Computed values

rhombohedral Ca2SCl2 [#166], two-dimensional structure, 3 layers by HSE06+D3 → electron affinity 2.88 eV
Rb2NiCl5 [I4mm], (100) surface, 17.6 Å film by r2SCAN → electron affinity 6.07 eV
sigma-Ni2P2O7, (010) slab, 14.7 Å film by r²SCAN+rVV10 (remark: not the ground state) → electron affinity 5.03 eV
La2NSeF [C2/m], (110) surface, 11.4 Å film by LDA → electron affinity 2.81 eV
tetragonal YbOBr [#129], two-dimensional structure, 1 layer by HSE06+D3(BJ) (remark: 4f levels left out) → electron affinity 2.15 eV
trigonal InB3N4 [#156], (11-20) slab, 4.1 Å film by HSE06 → electron affinity 4.14 eV
Cs2SrSn2S4 [C2/m], (110) surface, 7.9 Å film by HSE06 → electron affinity 2.11 eV
tetragonal CuScOS [#129], (100) slab, 14.4 Å film by PBEsol (remark: doubtful: the cells may differ in a second way, such as a distortion that only some of them made, so their differences needn't come from the stated change) → electron affinity 2.69 eV
monoclinic Mn2TiS6 [#12], two-dimensional structure, 1 layer by TM → electron affinity 5.66 eV
tetragonal Y2O2BrI [#99], two-dimensional structure, 2 layers by LDA → electron affinity 2.98 eV
SrS, thin film exposing the (001) face, about 15 Å thick, with Pb for the outermost Sr by LAK → electron affinity 3.01 eV
tetragonal AlGaBaTe4 [#125], (100) slab, 8.4 Å film by HSE06 → electron affinity 3.52 eV
PtSnHfS6, Pt-site Bi in a sheet, 1 in 4 by HSE12 → electron affinity 6.46 eV
orthorhombic PbClBr [#62], (110) slab, 7.8 Å film by vdW-DF3-opt2 → electron affinity 3.68 eV
tetragonal BiLiF4 [#88], (101) slab, 9.6 Å film by HSE03 → electron affinity 1.54 eV
tetragonal CrCs4Te4 [#121], (110) slab, 21.2 Å film by r2SCAN → electron affinity 3.08 eV